DFT results

According to r²SCAN, an O atom (bonded to 1 In, 1 Ga and 1 Zn; 2.87 Å from the defect) at an O vacancy (charge +2; the missing O was bonded to 3 In and 1 Ga; nearest metals In at 2.2 Å, Ga at 2.4 Å, In at 2.4 Å, In at 2.6 Å and Ga at 3.4 Å) in InGaZnO₄ in the amorphous state (remark: such values missed their lab check; a learned potential made the glass) has a quadrupole coupling C_Q of ¹⁷O of 5.54 MHz and a field-gradient asymmetry η of 0.28.
At the HSE06 on r2SCAN geometries level, an O atom (bonded to 2 In and 2 Zn; 3.90 Å from the defect) at an O vacancy holding two H (charge +2; as one H on metal and a hydroxyl; the missing O was bonded to 3 In and 1 Zn; nearest metals Zn at 1.9 Å, In at 2.0 Å, In at 2.3 Å, In at 2.9 Å and Zn at 3.7 Å) in amorphous mixed oxide of indium, gallium and zinc in the atomic proportions 1:1:2 (remark: such values missed their lab check; a learned potential made the glass; the sign means little, as η is near 1) shows a quadrupole coupling C_Q of ¹⁷O of -2.16 MHz.
At the LAK on r2SCAN geometries level, an O atom (bonded to 2 In and 2 Zn; to 2 In and 1 Zn without the defect; 3.82 Å from the defect) at an O vacancy holding one H (charge -1; as H on metal; the missing O was bonded to 2 In and 2 Zn; nearest metals In at 1.6 Å, In at 1.9 Å, In at 2.5 Å, Zn at 2.5 Å and Zn at 2.8 Å) in amorphous In-Ga-Zn oxide (In:Ga:Zn = 5:1:6) (remark: such values missed their lab check; a learned potential made the glass; it may ionize in a larger cell; metals trap two of the electrons, and in HSE06 such forms are almost never as stable as charge +1; includes a lasting rearrangement of the glass) shows a quadrupole coupling C_Q of ¹⁷O of 2.03 MHz.
According to HSE06 on r2SCAN geometries, an O atom (bonded to 2 In, 1 Ga and 1 Zn; 3.11 Å from the defect) at an O vacancy (charge 0; the missing O was bonded to 3 In; nearest metals In at 1.8 Å, In at 1.8 Å, In at 2.1 Å, Ga at 3.6 Å and Zn at 3.7 Å) in amorphous mixed oxide of indium, gallium and zinc in the atomic proportions 3:1:2 (remark: such values missed their lab check; a learned potential made the glass) has a quadrupole coupling C_Q of ¹⁷O of 4.07 MHz.
According to r²SCAN, an O atom (bonded to 2 In, 1 Ga and 1 Zn; 2.69 Å from the defect) at interstitial H (charge -1; as H on metal; nearest metals Zn at 1.6 Å, Ga at 1.9 Å, Zn at 2.3 Å, Ga at 2.8 Å and Ga at 3.0 Å) in amorphous mixed oxide of indium, gallium and zinc in the atomic proportions 2:3:1 (remark: such values missed their lab check; a learned potential made the glass; usually not the lowest form at this charge) has a quadrupole coupling C_Q of ¹⁷O of 2.77 MHz and a field-gradient asymmetry η of 0.67.
At the r²SCAN level, an O atom (bonded to 2 In, 1 Ga and 1 Zn; 3.64 Å from the defect) at interstitial H (charge +1; as a hydroxyl; nearest metals In at 2.5 Å, In at 2.7 Å, In at 2.7 Å, In at 2.7 Å and Zn at 2.7 Å) in amorphous mixed oxide of indium, gallium and zinc in the atomic proportions 2:2:1 (remark: such values missed their lab check; a learned potential made the glass; includes a lasting rearrangement of the glass) shows a quadrupole coupling C_Q of ¹⁷O of -1.53 MHz and a field-gradient asymmetry η of 0.68.
At the LAK on r2SCAN geometries level, an O atom (bonded to 1 Ga and 2 Zn; 3.35 Å from the defect) at interstitial H (charge -1; as a hydroxyl; nearest metals Zn at 2.3 Å, Zn at 2.4 Å, Ga at 2.5 Å, Zn at 2.5 Å and Zn at 2.6 Å) in amorphous Ga-Zn mixed oxide with a molar Ga-to-Zn ratio of 1:5 (remark: such values missed their lab check; a learned potential made the glass; it may ionize in a larger cell; metals trap two of the electrons, and in HSE06 such forms are almost never as stable as charge +1; includes a lasting rearrangement of the glass; the sign means little, as η is near 1) shows a quadrupole coupling C_Q of ¹⁷O of -3.30 MHz.
At the LAK on r2SCAN geometries level, an O atom (bonded to 2 Ga and 1 Zn; 2.50 Å from the defect) at interstitial H (charge -1; as H on metal; nearest metals Ga at 1.5 Å, Ga at 1.8 Å, Ga at 3.0 Å, Ga at 3.1 Å and Ga at 3.2 Å) in amorphous Ga-Zn mixed oxide with a molar Ga-to-Zn ratio of 5:1 (remark: such values missed their lab check; a learned potential made the glass; usually not the lowest form at this charge) shows a quadrupole coupling C_Q of ¹⁷O of 3.16 MHz.
According to r2SCAN with semicore states, an O atom (bonded to 2 In and 2 Ga at 1.90 to 2.34 Å) in amorphous mixed oxide of indium, gallium and zinc in the atomic proportions 4:2:3 (quenched sample no. 4, free of defects) (remark: such values missed their lab check; a learned potential made the glass) has a quadrupole coupling C_Q of ¹⁷O of 3.46 MHz.
According to HSE06 on r2SCAN geometries, an O atom (bonded to 1 In and 2 Ga; 3.27 Å from the defect) at an O vacancy (charge +2; the missing O was bonded to 1 In, 1 Ga and 1 Zn; nearest metals Ga at 2.1 Å, Zn at 2.1 Å, In at 2.3 Å, In at 3.7 Å and In at 3.8 Å) in amorphous In-Ga-Zn oxide (In:Ga:Zn = 2:1:1) (remark: such values missed their lab check; a learned potential made the glass) has a quadrupole coupling C_Q of ¹⁷O of 4.42 MHz.
At the LAK on r2SCAN geometries level, an O atom (bonded to 3 In and 1 Zn; to 3 In without the defect; 2.36 Å from the defect) at an O vacancy (charge +2; the missing O was bonded to 2 In, 1 Ga and 1 Zn; nearest metals Zn at 1.9 Å, Ga at 2.0 Å, In at 2.4 Å, In at 2.6 Å and Ga at 3.3 Å) in amorphous mixed oxide of indium, gallium and zinc in the atomic proportions 2:1:2 (remark: such values missed their lab check; a learned potential made the glass) shows a quadrupole coupling C_Q of ¹⁷O of 2.41 MHz.
According to r²SCAN, an O atom (bonded to 1 In and 3 Zn; 3.06 Å from the defect) at interstitial H (charge -1; as a hydroxyl; nearest metals Zn at 2.4 Å, Zn at 2.4 Å, Zn at 2.6 Å, Zn at 2.8 Å and Zn at 2.9 Å) in amorphous In-Zn mixed oxide with a molar In-to-Zn ratio of 1:5 (remark: such values missed their lab check; a learned potential made the glass; it may ionize in a larger cell; metals trap two of the electrons, and in HSE06 such forms are almost never as stable as charge +1; includes a lasting rearrangement of the glass) has a quadrupole coupling C_Q of ¹⁷O of 1.51 MHz and a field-gradient asymmetry η of 0.48.